Calculated properties

TASK run on Si dangling bond (backed by two O and one Si) with B in place of the Si near the interface of SiO2 on Si(111), a-SiO2 side of interface 1, d = 1.4 Å (remark: one site in one model; shallow levels aren't counted) finished: Fermi-level-independent charge state within the band gap of Si = 0.00 e
r²SCAN run on a Si vacancy with added 2 H near the interface of Si3N4 on Si(001), 1.2 Å into the Si from interface 1 (remark: one site in one model; shallow levels aren't counted; includes a wider rearrangement of the stack) finished: Fermi-level-independent charge state within the band gap of Si = 0.00 e
r²SCAN run on P_Si point defect near the HfO2/Si(001) interface, 3.1 Å into the silicon from its upper (001) interface with HfO2 (interface 1) (remark: one site in one model; shallow levels aren't counted) finished: Fermi-level-independent charge state within the band gap of Si = 1 e
HISS run on O vacancy with 2 F atoms added near the interface between Si4O5N2 and Si(001), 0.6 Å deep in Si, measured from interface 2 (remark: one site in one model; shallow levels aren't counted) finished: Fermi-level-independent charge state within the band gap of Si = 0.00 e
TASK run on O vacancy near the interface in Hf0.5Zr0.5O2/SiO2/Si(001), 2.1 Å into the amorphous SiO2 from interface 2, the first interface of SiO2 with Hf0.5Zr0.5O2, at a site bonded to 2 Si (remark: one site in one model; shallow levels aren't counted) finished: Fermi-level-independent charge state within the band gap of Si = 0.00 e
r²SCAN run on interstitial O near the interfaces of the ZrO2/SiO2 stack on Si(001), 0.6 Å into the Si from interface 1, the upper (001) face of Si against SiO2, bonded to 2 Si at charge 0 (remark: one site in one model; shallow levels aren't counted; the defect moves or rebonds away from this site) finished: Fermi-level-independent charge state within the band gap of Si = 0.00 e
HSE06 run on regular Si atom (as a self-trapping site) near the interface of HfO2/SiO2 on Si(001) (model 2), 0.5 Å deep in amorphous HfO2 from its first interface with SiO2, interface 2, site bonded to 4 O (remark: one site in one model; shallow levels aren't counted) finished: Fermi-level-independent charge state within the band gap of Si = 0.00 e